Calculated properties

Ni$_2$Ca (I4$_1$/amd) by r2SCAN meta-GGA → magnetic moment 0.21 μ_B/atom
Pd$_3$RuP$_5$ (P1) by r2SCAN+rVV10 → magnetic moment 0.00 μ_B/atom
MgAu2GeS4 (P-42c) by r2SCAN meta-GGA → magnetic moment 0.00 μ_B/atom
GeTeSe (C2/m) by r2SCAN+rVV10 → magnetic moment 0.00 μ_B/atom
Ca$_3$CSe (P3m1) by r2SCAN meta-GGA → magnetic moment 0.00 μ_B/atom
VHfAg$_2$O$_5$ (P-1) by r2SCAN+U → magnetic moment 0.00 μ_B/atom
Cu$_3$Y$_2$As$_4$ (I4/mmm) by r2SCAN+rVV10 → magnetic moment 0.00 μ_B/atom
Pb$_3$Se$_4$ (C2/m) by r2SCAN+rVV10 → magnetic moment 0.00 μ_B/atom
langasite-type TaAl$_3$Sr$_3$Si$_2$O$_{14}$ by r2SCAN meta-GGA → magnetic moment 0.00 μ_B/atom
MnAlO$_5$B (P2$_1$/c) by r2SCAN+U → magnetic moment 0.38 μ_B/atom
Ni2GeS4 (Fd-3m) by r2SCAN+rVV10 → magnetic moment 0.00 μ_B/atom
V3CoNi2Si3 (P21/c) by r2SCAN meta-GGA → magnetic moment 0.00 μ_B/atom
SrGa2S4 (Ama2) by r2SCAN meta-GGA → magnetic moment 0.00 μ_B/atom
TiY$_2$BaO$_6$ (Pc) by r2SCAN meta-GGA → magnetic moment 0.00 μ_B/atom
NaVS2 (I-42d) by r2SCAN meta-GGA → magnetic moment 0.50 μ_B/atom
Ag$_2$LaBa$_2$ (P2$_1$/m) by r2SCAN meta-GGA → magnetic moment 0.00 μ_B/atom
Sc$_2$MnBaS$_5$ (Cmc2$_1$) by r2SCAN meta-GGA → magnetic moment 0.00 μ_B/atom
GeWTe3 (P1) by r2SCAN+rVV10 → magnetic moment 0.00 μ_B/atom
RhZn3Sb3 (P-31m) by r2SCAN+rVV10 → magnetic moment 0.00 μ_B/atom
beryllium diphosphide (I-42d) by r2SCAN+rVV10 → magnetic moment 0.00 μ_B/atom
RbSc$_3$In$_3$NO$_2$F$_{20}$ (Pm) by r2SCAN meta-GGA → magnetic moment 0.00 μ_B/atom
Sn$_2$MgAs$_2$ (I4$_1$/amd) by r2SCAN+rVV10 → magnetic moment 0.00 μ_B/atom
ZnAlCrO4 (Imma) by r2SCAN+U → magnetic moment 0.00 μ_B/atom
GeTa2O7 (P2/c) by r2SCAN+rVV10 → magnetic moment 0.00 μ_B/atom
MoSr$_3$Te$_5$ (Pma2) by r2SCAN meta-GGA → magnetic moment 0.00 μ_B/atom
Ir$_3$La$_5$Ba (Pbca) by r2SCAN meta-GGA → magnetic moment 0.00 μ_B/atom
CuVSi$_2$ (C2) by r2SCAN meta-GGA → magnetic moment 0.00 μ_B/atom
GaZrAg$_2$ (Pmm2) by r2SCAN meta-GGA → magnetic moment 0.00 μ_B/atom
RuFeCo$_2$S$_5$ (I-4m2) by r2SCAN+rVV10 → magnetic moment 0.09 μ_B/atom
Hf3V8Mn (P-4m2) by r2SCAN meta-GGA → magnetic moment 0.28 μ_B/atom
Rh$_2$Si$_2$Se (Pbcn) by r2SCAN+rVV10 → magnetic moment 0.00 μ_B/atom
CuCo$_2$Fe (P4/nmm) by r2SCAN meta-GGA → magnetic moment 1.61 μ_B/atom